At the ωB97M-V/C-PCM//B3LYP-D4 level, the reaction in which H$_{2}$F$_{3}$⁻ cleaves the B–O bond of the borosilicate glass model fragment B(OH)F-OSi(OH)$_{3}$ in an aqueous medium (plus 3 explicit H2O, etchant conc. 1 M, proceeding associatively) (remark: this method missed its lab check; no saddle was found, so a constrained structure stands in for it) shows a free energy at 25 °C of the transition state TS2 for B–O cleavage with 2-fold H transfer relative to the reactants at infinite separation of 22.4 kJ/mol. According to HSE06 hybrid DFT, V_N near the SiO$_{2}$/GaN(1-100) interface (in GaN, 3.3 Å from interface 1, bonded to 4 Ga atoms) (remark: one site in one model; this method missed its lab check) has a Fermi contact coupling of 69Ga at the atom carrying the most spin, charge state 0 of 2522.6 MHz. According to GGA-PBEsol, the band of the Hf-N stretch of NH2 bonded to two Hf (one mode per cell) at the reacting site after the step N-H* + MoO2Cl2 → N-MoO2Cl* + HCl on aminated monoclinic HfO2(001), with 3.8 bridging NH2 and 3.8 bridging OH per nm² (1.1 nm² cell) (remark: the product may have lower forms) has an average length of the stretching bonds of 2.188 Å. According to ωB97M-V/SMD//B3LYP-D4, the aqueous cleavage of the Mo-O bond of MoO2(OH)-OMoO2OH (a cluster model of MoO3) by acid hydrolysis with H3O⁺ (3 further explicit waters, etchant at 1 mol/L, hydrolysis) (remark: this method missed its lab check; includes the metal's uptake of water; the metal may hold too few waters; forms with a further bridge, which can be much lower, were left out) has a Gibbs energy change ΔG for forming the prereaction complex from the separated reactants at 25 °C of 16.8 kJ/mol, a ΔG‡ (Mo–O cleavage, 25 °C, vs. separated reactants) of 48.1 kJ/mol and a Gibbs free energy of the product complex relative to the separated reactants at 25 °C of 42.2 kJ/mol. At the LAK on r²SCAN geometries level, an O atom (bonded to 3 In at 2.08 to 2.14 Å) in amorphous In-Ga-Zn oxide (In:Ga:Zn = 10:1:1) (defect-free, quenched sample 6) (remark: such values missed their lab check; a learned potential made the glass; the sign means little, as η is near 1) shows an electric quadrupole coupling constant C_Q of the O-17 nucleus of -4.88 MHz. At the HSE06-D3(BJ)//r²SCAN+rVV10 level, the reaction Mg* + 2 HCl(g) + 2 NMe3(g) → Mg vacancy holding 2 H + MgCl2(NMe3)2(g) at a top Mg atom (originally bonded to 5 O) on clean MgO(100) slab (1.41 nm² supercell) (remark: not checked against measurements) shows an energy of the overall reaction per atom removed of -1.34 eV. According to DD-PBE0 on HSE06 geometries, silicon-site aluminum next to carbon-site boron in 4H-silicon carbide (4H polytype, charge +1, spin 1/2, on the hexagonal site of Si and the quasi-cubic site of C, about Cs symmetry, nucleus: Si with 3 C at 1.87 to 1.90 Å and 1 B at 1.93 Å, 1.93 Å from the atom with the most spin) (remark: this charge is never the stable one; probably depends on the cell's size) has an integrated spin magnetization in the atom's Voronoi volume of 0.001 electrons. According to DD-PBE0 on HSE06 geometries, gallium-site manganese next to a fluorine interstitial defect in gallium nitride (charge +2, spin 1/2, about Cs symmetry, nucleus: Ga with 4 N at 1.93 to 1.99 Å, 3.19 Å from the atom with the most spin, mean of 2 alike) (remark: may be spin-contaminated; the sign means little, as η is near 1) has a ⁶⁹Ga nuclear quadrupole coupling eQV_zz/h of 12.9 MHz. According to optB88-vdW//rev-vdW-DF2, N$_{2}$ on MeCp-covered Ir(111) (MeCp coverage 1.9 nm⁻²) (supercell area of 1.61 nm²) (remark: the same calculation in rev-vdW-DF2 missed its lab check on clean surfaces; the clean surface's cell may differ in width) has a change in adsorption energy relative to the clean surface (positive = weaker binding) of 0.03 eV. At the r²SCAN-D4/SMD//B3LYP-D4 level, the aqueous oxidation of the Si-H bond of Si(OH)3-H by ClO⁻ (3 further explicit waters, etchant at 1 mol/L, multistep oxidation) (remark: this method missed its lab check) shows a Gibbs energy change ΔG for forming the prereaction complex from the separated reactants at 25 °C of -1.2 kJ/mol, a ΔG of TS1 for Si-O bond formation at 25 °C with respect to the separate reactants of 29.6 kJ/mol, a Gibbs energy of the addition intermediate at 25 °C measured from the isolated reactants of 24.4 kJ/mol, a Gibbs energy of the second transition state relative to the separated reactants, H–O forms, Si–H breaks and O–Cl breaks, 25 °C of 28.8 kJ/mol and a Gibbs free energy of the product complex relative to the separated reactants at 25 °C of -426.0 kJ/mol. At the r²SCAN+rVV10 level, an N atom (bonded to 2 C and Sn, and to Ta of the surface; one of 2 alike) of intact adsorbed Sn(NMe2)4 on distorted form of the adsorbate-free c-TaN(100) surface (adsorbed at an areal density of 0.65/nm²) (remark: the thin slab distorts; the surface is metastable, as it has a lower form; at best metastable, as a reacted form is lower) shows a shortest N–C bond length of 1.47 Å, a longest N–C bond length of 1.48 Å, a length of the N–Sn bond of 2.21 Å, an adsorbate–surface N–Ta bond length of 2.30 Å and a height h above the top non-H atom of the adsorbate-free slab of 1.8 Å. At the binary-encounter-Bethe (BEB) theory on G0W0 levels//ωB97X-D3(BJ) level, gaseous Hf(OMe)3 (name: trimethoxohafnium) (remark: not checked against measurements) shows a peak value of the total electron ionisation cross-section Q$_{ion}$ of 20.0 Å² and a peak position of the electron-impact ionization cross section of 77 eV. According to r²SCAN+rVV10, wurtzite AlN with Be on 25% of the cation sites and Ti on 25% of the cation sites (stress-free, one quasi-random Al24Be12Ti12N48 cell, lowest unconstrained path found for polarization reversal in 48 formula units) has a V‡ per cation site of 20.59 Å³, an axial ratio c/a at the transition state of 1.558 and a calculated energy gap (at the transition state) of 1.95 eV. According to RPBE, tungsten carbide (No. 187) (WC structure, uniaxial tensile stress along [0001] superimposed on a constant 8 GPa hydrostatic pressure, stress and strain measured from the pressurized state) (remark: not checked against measurements; in r2SCAN an instability sets in before the peak) has a theoretical tensile strength, taken at the first true-stress peak of 108.2 GPa and an engineering tensile strain at peak stress of 27.5 %. According to detailed balance with unit sticking on optB88-vdW//rev-vdW-DF2, tmeda adsorbed on Co/Si-terminated CoSi2(110) (tmeda: tetramethylethylenediamine) (remark: the same calculation in rev-vdW-DF2 missed its lab check on binding energies) has a lg(k$_{des}$/s⁻¹) at T = 200 °C of 3.5, a lg(k$_{des}$/s⁻¹) at T = 300 °C of 6.2 and a lg(k$_{des}$/s⁻¹) at T = 400 °C of 8.1. According to r²SCAN+rVV10//rev-vdW-DF2, the decomposition of Rh(C$_{2}$H$_{4}$)$_{2}$* to Rh(C$_{2}$H$_{4}$)* + C$_{2}$H$_{4}$* on the (110) face of RhAl terminated by both aluminum and rhodium and carrying 11.9 Al adatoms per square nanometer (supercell area of 1.01 nm²) (remark: the same calculation in rev-vdW-DF2 missed its lab check on clean surfaces' barriers) has an E$_{a}$ from the adsorbed reactant of 0.03 eV and a reverse activation barrier from the separately adsorbed products of 1.32 eV.